Calculated properties

crystal; space group; case; theory; E_vac − E_VBM [eV]
3C-CSi; F-43m, no. 216; (110)-oriented surface, 7.7 Å thick hydrogen-passivated film; optB88-vdW; 5.36